HSE06 gives Na substituting for Hf (NaHf) in HfZrO₄ (No. 65) a dNN(Na–O) at q = +1 of 2.15 Å, a distance of the Na atom from the lattice site, charge +1 of 0.12 Å, a dNN(Na–O) at q = 0 of 2.10 Å, a distance of the Na atom from the lattice site, charge 0 of 0.35 Å, a dNN(Na–O) at q = -3 of 2.21 Å and a distance of the Na atom from the lattice site, charge -3 of 0.00 Å.
r2SCAN ΔSCF on r2SCAN+rVV10 geometries predicts that a surface Mo atom (bonded to 10 Mo, and to 2 C of the adsorbate; 0.1 Å above the adsorbate-free surface's top heavy atom; one of 2 alike) beside intact adsorbed Pt(MeCp)Me3 on bare (110)-oriented molybdenum surface (adsorbed at a surface density of 0.89 × 10¹⁴ per cm²) (remark: its lab check passed, but had no case like this; partly dissociated, with a bond stretched by over 18%) has an EB(Mo 3d5/2) (EF = 0, calibrated to one experimental line) of 227.78 eV, an EB(Mo 3d5/2) − EB(substrate Mo 3d5/2) of -0.12 eV, an initial-state contribution to the Mo 3d5/2 core-level shift relative to the substrate peak of 0.02 eV and a Mo 3d5/2 XPS shift due to final-state effects, measured from the substrate's own peak of -0.14 eV.
rev-vdW-DF2 on r2SCAN+rVV10 geometries gives the reaction Si-O + H2O → Si-OH + H-O of one molecule with one Si-O bond in B-doped silica glass with B/Si = 4/15 (simulated as Si₃₀B₈O₇₂) (single 1.62 Å bond picked for low TS energy, attacked Si 4-fold coordinated by O, leaving O 2-fold coordinated by Si, bond angle at that O 149°) (remark: barely checked against measurements; the glass is a bond-switching model; probably about 0.2 eV too low, to judge by coupled cluster on molecules) an energy of the activated complex relative to the free gas and the bare glass of 0.71 eV and a barrier to reaction from the molecule's energetically most favourable state beside the bond of 0.80 eV.
B2GP-PLYP-D3(BJ)//ωB97X-D3(BJ) predicts that the gas-phase dissociative electron attachment e⁻ + Ti(iPr)Cl3 → Ti(iPr)Cl2⁻ (rearranged) + Cl (remark: not checked against measurements) has a thermodynamic energy threshold E_thr at 0 K of 3.09 eV.
HSE06-D3(BJ)//r2SCAN+rVV10 gives the reaction Al(SCH3)2* + F* → Al vacancy + AlF(SCH3)2(g) at a top Al atom (originally bonded to 5 F) on α-AlF3(01-12) at its fivefold site (1.92 nm² cell) (remark: not checked against measurements; a state may be metastable) a desorption energy (E_des) of the etch product of 4.97 eV.
HSE06 on r2SCAN geometries gives an O atom (bonded to 1 In, 1 Ga and 1 Zn; to 2 Ga and 1 Zn without the defect; 2.72 Å from the defect) at an O vacancy holding one H (charge +1; as H on metal; the missing O was bonded to 1 In, 1 Ga and 1 Zn; nearest metals In at 1.7 Å, Ga at 2.1 Å, Zn at 2.2 Å, Zn at 2.8 Å and Ga at 3.0 Å) in a-InGaZnO₄ cooled at a rate of 3 × 10¹² K/s (remark: such values missed their lab check; a learned potential made the glass) a nuclear quadrupole coupling constant C_Q of ¹⁷O of 5.45 MHz.
ωB97M-V without VV10//ωB97X-D3(BJ) predicts that gaseous TiCl3Br (name: bromotrichlorotitanium) has a magnitude of the dipole moment of 0.13 D.
r2SCAN+rVV10 gives yttrium-doped wurtzite Al₀.₆₇Sc₀.₃₃N (8.33% of cation sites) (fully relaxed, single Al₂₈Sc₁₆Y₄N₄₈ SQS) a c-axis longitudinal speed of sound under open-circuit conditions of 8.33 km/s.
RPBE on rescaled r2SCAN geometries gives Os (P63/mmc) (remark: not checked against measurements) a bulk Sharvin conductance per unit area in the [21̄1̄0] direction at 300 K of 1.17 ×10¹⁵ S/m².
RPBE//rev-vdW-DF2 gives the elementary step CH₃C(CH₂)NH₂* + * → CH₂C(CH₂)NH₂* + H* on NiSi₂(111) with Si termination an intrinsic activation energy of the surface step, from the adsorbed reactant of 0.64 eV and an ETS relative to the gas-phase reactant of 0.29 eV.
ωB97M-V//ωB97X-D3(BJ) predicts that gaseous SnF2(NH2)2 (name: diamidodifluorotin) has an E(cation//cation) − E(cation//neutral) of -1.08 eV and a ΔE_relax (anion, neutral geometry → anion geometry) of -1.12 eV.
r2SCAN + T-matrix and Boltzmann transport gives a B interstitial defect (Bᵢ) in Ge (q = +1, n_def = 1 × 10²⁰ cm⁻³, no scattering by free carriers) (remark: this method missed its lab check on dopants that give free carriers) a mean phonon-defect scattering rate τ⁻¹ at 0.5 THz from the force-constant perturbation VK alone of 0.0047 ns⁻¹, a mean phonon-defect scattering rate τ⁻¹ at 1 THz from the force-constant perturbation VK alone of 0.13 ns⁻¹, a mean phonon-defect scattering rate τ⁻¹ at 1.5 THz from the force-constant perturbation VK alone of 1.8 ns⁻¹, a mean phonon-defect scattering rate τ⁻¹ at 2 THz from the force-constant perturbation VK alone of 43 ns⁻¹, a mean phonon-defect scattering rate τ⁻¹ at 3 THz from the force-constant perturbation VK alone of 100 ns⁻¹ and a mean phonon-defect scattering rate τ⁻¹ at 4 THz from the force-constant perturbation VK alone of 92 ns⁻¹.
PBEsol on HSE06 geometries gives B on Si's site next to Mg on Si's site in alpha-quartz SiO2 (P3221) (charge 0, spin 1/2, about C1 symmetry, nucleus: Si with 4 O at 1.56 to 1.64 Å, 4.0 Å from the atom with the most spin) (remark: the isotropic part lacks core polarization) a ²⁹Si Fermi contact term of 0.20 MHz and a ²⁹Si dipolar hyperfine coupling T (A∥ = a_iso + 2T) of -0.26 MHz.
r2SCAN-D4/SMD//B3LYP-D4 predicts that the Ge–Ge bond-breaking reaction between HF₂⁻ and GeH(SiH₃)₂-GeH₃, a cluster model for SiGe, in water (direct reaction in 1 M etchant without forming an adduct, 3 extra explicit solvent waters) (remark: this method missed its lab check) has a Gibbs energy change ΔG for forming the prereaction complex from the separated reactants at 25 °C of 27.9 kJ/mol, a relative Gibbs free energy of TS1 (Ge-F bond making, Ge-Ge bond breaking, 25 °C, separated reactants = 0) of 169.2 kJ/mol, a Gibbs free energy change from the separated reactants to the bond-cleaved intermediate bearing a new group on the central atom at 25 °C of 148.5 kJ/mol and a Gibbs free energy of the product complex relative to the separated reactants at 25 °C of 50.5 kJ/mol.
r2SCAN on r2SCAN+rVV10 geometries predicts that an F atom (bonded to Ta; F-Ta 1.83 Å) of intact adsorbed TaF5 on adsorbate-free Si(100) with buckled Si-Si dimers in a p(2×2) arrangement (adsorbed at a surface density of 0.85 × 10¹⁴ per cm²) (remark: partly dissociated, with a bond stretched by over 18%; less sure, as electrons probably drifted into a level that the hole pulls down) has a Q_Bader of F (final state, incl. core-hole charge) of 0.07 e and an increase in the adsorbate's Bader electron population with the core hole (an overestimate of the charge transfer) of 0.44.
ωB97M-V//r2SCAN+rVV10 gives the ligand transfer F* + Al(CH3)3 → CH3* + AlF(CH3)2, which hands CH3 to a top Zn atom (originally bonded to 5 F) on ZnF₂(110) (lateral cell area of 1.65 nm²) (remark: r2SCAN+rVV10 missed its lab check on barriers; a lower path may exist; no saddle was found; the barrier may be largely the molecule's release from another site) an intrinsic activation energy (relative to the adsorbed reactant) of 1.84 eV.
rev-vdW-DF2 predicts that the band of the Ga-O stretch of OH bonded to Ga (mixed with the motion of the slab's own bonds; 6 modes per cell) on GaAs(110) surface with each top-layer Ga capped by one OH and each top-layer As by one H (lateral cell size 1.4 nm²) (remark: not checked against measurements) has an IR intensity per cell with the field normal to the surface of 93 km/mol.
ωB97M-V/SMD//B3LYP-D4 with 12 explicit outer waters gives the aqueous equilibrium [Sb(OH)4]⁻ + C6H6O2 ⇌ [Sb(C6H4O2)(OH)2]⁻ + 2 H2O (ligand, in any protonation state: catecholate) (remark: not checked against measurements, and ωB97M-V/SMD's mean absolute error on binding constants is 1.8 log units) a logarithm of the equilibrium constant (log_10 K) at 25 °C of 8.8 and a ΔG° of reaction at 25 °C of -50.0 kJ/mol.
optB88-vdW//rev-vdW-DF2 gives the reaction Ru(EtCp)(dmpd)* + O* → Ru(CH3C(CH)CHC(CH2)CH3)(EtCp)* + OH* on Ru(0001) (dmpd: 2,4-dimethylpentadienyl) (remark: the same calculation in rev-vdW-DF2 missed its lab check; an adsorbed state has a lower form, perhaps behind a barrier) an activation energy relative to the separately adsorbed reactants of 1.10 eV.
LDA predicts that substoichiometric polar Pca2_1 Hf₀.₅Zr₀.₅O₂ with uncompensated oxygen vacancies occupying 3.12% of the O sublattice ((111)-oriented film, ε = -2% (biaxial), one Hf₁₆Zr₁₆O₆₂ special quasirandom structure, monodomain, x1 along the long cell axis, x3 along P referenced to fluorite) (remark: not checked against measurements) has a C11 of 437 GPa, a C22 of 398 GPa, a C33 of 325 GPa, a C23 of 134 GPa, a C13 of 143 GPa and a C12 of 197 GPa.
HSE06 predicts that a V_O defect in the vicinity of the interface between HfO₂/SiO₂ and Si₀.₇₅Ge₀.₂₅(001) coherently strained to Si (0.7 Å into the amorphous SiO2 from interface 1, the upper (001) face of Si0.75Ge0.25 against SiO2, total charge +1, reaction: among the atoms of Si-H-Si, a step that breaks Si-H and forms Si-Si and O-H) (remark: one path at one site in one model; the products have a lower arrangement; not checked against measurements) has an energy of the final state relative to the initial state of 0.90 eV.
harmonic transition-state theory on r2SCAN+rVV10//rev-vdW-DF2 predicts that the reaction Ni(CH2CHCH2)(Cp)* → Ni(cyclo[CCHCHCHCH])(CH2CHCH2)* + H* on Al/Ni-terminated NiAl(110) precovered with 12.8 Al per nm² (simulation cell of 0.94 nm² in the surface plane) (remark: the same calculation in rev-vdW-DF2 missed its lab check on clean surfaces' barriers) has a log10 of the forward rate coefficient in s⁻¹ at 200 °C of 2.4, a log10 of the forward rate coefficient in s⁻¹ at 300 °C of 4.2, a log10 of the forward rate coefficient in s⁻¹ at 400 °C of 5.5 and a log10 of the reactive sticking probability at 300 °C of -6.7.
optB88-vdW//r2SCAN+rVV10 predicts that the reaction O-H* + Ru(EtCp)2 → O-Ru(EtCp)* + EtCpH (Ru(EtCp)2 = bis(ethylcyclopentadienyl)ruthenium) at a full inhibitor layer of butylphosphonic acid (bound by BuPO3H2 + OH* → PC4H10O3* + H2O; 4.5 per nm²), less one molecule per cell, on hydroxylated monoclinic ZrO₂(1̄11) with 4.5 bridging OH nm⁻² (lateral cell area: 1.33 nm²) (remark: not checked against measurements; from a constrained structure, not a true saddle; the reference layer relaxed to a lower form) has an ETS − E(separated reactants) of 4.11 eV, an Ea from the adsorbed state of 5.40 eV and a TS energy on the inhibited surface relative to that on the uninhibited surface, each at its best site of 3.58 eV.
r2SCAN predicts that an O atom (bonded to 4 In; 3.27 Å from the defect) at an O vacancy (charge 0; the missing O was bonded to 4 In; nearest metals In at 1.9 Å, In at 2.1 Å, In at 2.3 Å, In at 2.3 Å and In at 3.4 Å) in non-crystalline In–Ga–Zn oxide with [In]:[Ga]:[Zn] = 10:1:1 (remark: such values missed their lab check; a learned potential made the glass) has a nuclear quadrupole coupling constant C_Q of ¹⁷O of 1.76 MHz and a ηQ of 0.63.
ωB97M-V//r2SCAN+rVV10 gives the reaction Si2H6(g) → SiH3* + SiH3* (dissociative adsorption) at the two atoms of one dimer (bare Si and bare Si) on otherwise H-covered Si0.75Ge0.25(001)-2×1, strained to the lattice of Si (−1.0%) (2.36 nm² cell) (remark: not checked against measurements; one random arrangement of the alloy) an E_ads before reaction (negative = bound) of -0.58 eV and an energy change on going from the separated reactants to the product of -2.78 eV.
PBEsol predicts that random substitution of tantalum by molybdenum in TaC (No. 225) (Ta-site fraction 6%, overall site fraction 2.9/100) has a N(EF) of 0.32 states/(eV atom).
LDA gives Mg-doped layered hexagonal ZnO (16.7% of cation sites, layers held flat) (εxx = εyy = 0% referred to the wurtzite phase's (0001) plane, one SQS realization, Zn₄₀Mg₈O₄₈) (remark: not checked against measurements) a cell parameter a of 3.195 Å and a c-axis lattice parameter of 4.751 Å.
RPBE on r2SCAN+rVV10 geometries gives a short-circuited Mo(110)/Hf₀.₅Zr₀.₅O₂(001)/Mo(110) capacitor with a polar Pca2_1 film (8 cation planes thick, ordered alloy, bcc Mo strained to fit the film, abrupt single-domain model, polarization counted from cubic fluorite, polarized from bottom to top, with one O vacancy between cation planes 7 and 8 from the bottom, on a site that is fourfold in the bulk, one per 79 Å², neutral cell) (remark: not checked against measurements) a defect formation energy of the vacancy (chemical potential from O₂ at 0 K, no correction applied) of 5.05 eV.
HSE06-D3(BJ)//r2SCAN+rVV10 gives the reaction N-H* + HfCl4 → N-HfCl3* + HCl at a full inhibitor layer of 2,2,6,6-tetramethyl-3,5-heptanedione (enol) (bound by Hthd + NH2* → C11H19O2* + NH3; 1.7 per nm²), less one molecule per cell, on NH₂/NH-terminated amorphous Si₃N₄ (4.3 NH₂/nm², 4.3 NH/nm²) (lateral cell area: 1.16 nm²) (remark: not checked against measurements; its edge-sharing tetrahedra may be unusually reactive; one patch of a glass that a learned potential made; the reference layer relaxed to a lower form; the slab has a lower form) an ETS − E(separated reactants) of -1.01 eV, an Ea from the adsorbed state of 1.21 eV, a TS energy on the inhibited surface relative to that on the uninhibited surface, each at its best site of 0.49 eV, a reaction energy from the separated reactants to the adsorbed products of -1.30 eV and a reaction energy from the separated reactants to the separated products of -0.85 eV.
ωB97M-V//ωB97X-D3(BJ) predicts that the gas-phase ion-pair formation e⁻ + Rh(NH3) → Rh⁻ + NH3⁺ + e⁻ (remark: not checked against measurements; an atom's spin-orbit lowering may be too small) has a thermodynamic energy threshold E_thr at 0 K of 10.16 eV.
rev-vdW-DF2 gives the dissociation of SiI₃N(C(CH₃)(NCH(CH₃)₂))(CH(CH₃)₂)* into iPr-amd* and SiI₃* on Si-terminated CoSi₂(111) (iPr-amd: N,N'-diisopropylacetamidinate) (remark: this method missed its lab check) an ETS relative to the gas-phase reactant of 1.66 eV.
PBEsol ΔSCF on r2SCAN+rVV10 geometries gives a C atom (bonded to 3 H and C; one of 2 alike) of intact adsorbed acetylacetone (enol) on bare, unpassivated (100) MgO (adsorbed at a surface density of 0.71 × 10¹⁴ per cm²) (remark: at best metastable, as a reacted form is lower) a BE(C 1s) relative to E_vac of the surface prior to adsorption (single-line experimental calibration) of 290.40 eV.